Simulation summary

crystal & case & method & remark & result \\
\hline
amorphous HfO2 with 6.7 OH per nm² & reaction [C6H4FN]H* + Hf(NMe2)4 → [C6H4FN]Hf(NMe2)3* + HNMe2 (Hf(NMe2)4 = tetrakis(dimethylamido)hafnium) at a full inhibitor layer of FC6H4NH2 (bound by FC6H4NH2 + OH* → C6H5NF* + H2O; 3.3 per nm²), 1.19 nm² cell & optB88-vdW//r2SCAN+rVV10 & not checked against measurements; one patch of a glass that a learned potential made; other bonds change too & final-state energy with products adsorbed, relative to reactants at infinite separation -0.07 eV; E(separated products) − E(separated reactants) -0.03 eV \\
clean TiN(100) & reaction [C6H6N]* + ZrCl4 → Cl* + [C6H6N]ZrCl3 at a full inhibitor layer of aniline (bound by aniline → C6H6N* + ½ H2; 4.5 per nm²), less one molecule per cell,, 1.78 nm² cell & rev-vdW-DF2//r2SCAN+rVV10 & not checked against measurements; in the adsorbed product the ligand only bridges to the surface; its electronic state is in doubt & final-state energy with products adsorbed, relative to reactants at infinite separation -0.87 eV \\
amorphous SiO2 with 4.1 OH per nm² & (ethylcyclopentadienyl)(pyrrolyl)ruthenium adsorbed on a full inhibitor layer of (dimethylamino)trimethylsilane (bound by SiMe3(NMe2) + H* → SiC3H9* + C2H7N; 2.8 per nm²), 1.45 nm² cell & transition-state theory on ωB97M-V//r2SCAN+rVV10 & not checked against measurements; one patch of a glass that a learned potential made; the slab has a lower form; with estimated vibrations & base-10 logarithm of the rate constant for desorption of the intact molecule in s⁻¹ at 150 °C 10.3; base-10 logarithm of the rate constant for desorption of the intact molecule in s⁻¹ at 250 °C 11.8; base-10 logarithm of the rate constant for desorption of the intact molecule in s⁻¹ at 350 °C 12.8 \\
bare W(110) slab & tetrakis(dimethylamido)hafnium adsorbed on a full inhibitor layer of butanethiol (bound by BuSH → C4H9S* + ½ H2; 6.1 per nm²), 1.48 nm² cell & transition-state theory on optB88-vdW//r2SCAN+rVV10 & not checked against measurements; with estimated vibrations & base-10 logarithm of the rate constant for desorption of the intact molecule in s⁻¹ at 150 °C 12.4 \\